Computed values

Compound & Space group & System & Method & Third-order anharmonic force in classically sampled thermal configurations as a percent of the harmonic force & Percentage of the inverse lifetime of heat-carrying phonons due to four-phonon collisions & Wave-like tunneling share of κ$_L$ in percent \\
\hline
SrLaCoO4 & I4mm & at 300 K & r2SCAN+U & 14 & 6 & 4 \\
ZnV2O6 & P-1 & at 300 K & r2SCAN meta-GGA & 15 & 8 & 19 \\
Cs2Ag2HfS4 & C222 & at 300 K & r2SCAN+rVV10 & 20 & 21 & 13 \\
BaPr$_2$CoS$_5$ & I4/mcm, tetragonal & at 600 K & r2SCAN meta-GGA & 26 & 14 & 31 \\
CaPdIrO$_6$ & P-31c, trigonal & at 600 K & r2SCAN meta-GGA & 20 & 8 & 6 \\
Na$_2$PtO$_2$ & Immm, orthorhombic & at 300 K & r2SCAN meta-GGA & 20 & 13 & 1 \\
LiInSi$_2$O$_6$ pyroxene & - & at 300 K & r2SCAN meta-GGA & 14 & 10 & 6 \\
SrCa$_4$(PO$_4$)$_3$F & P6$_3$, hexagonal & at 300 K & r2SCAN meta-GGA & 13 & 21 & 43 \\
Ho$_3$ScO$_6$ & R-3, rhombohedral & at 300 K & r2SCAN meta-GGA & 14 & 2 & 3 \\
Mg9Si5 & P63/m & at 300 K & r2SCAN meta-GGA & 21 & 6 & 21 \\
SnSe$_2$ (stannic selenide) & R-3m, rhombohedral & at 300 K & r2SCAN+rVV10 & 17 & 5 & 1 \\
Mg$_2$NiWO$_6$ & R3, rhombohedral & at 600 K & r2SCAN+U & 23 & 9 & 16 \\
CuScOTe & P4/nmm, tetragonal & at 300 K & r2SCAN meta-GGA & 19 & 13 & 11 \\
Cs$_4$CaMg$_3$F$_{12}$ & R-3m, rhombohedral & at 300 K & r2SCAN meta-GGA & 21 & 11 & 18 \\
FePdSbO$_6$ & P-31c, trigonal & at 300 K & r2SCAN+U & 13 & 4 & 3 \\
MgTa$_2$O$_6$ (magnesium ditantalate) & P321, trigonal & at 600 K & r2SCAN meta-GGA & 20 & 8 & 24 \\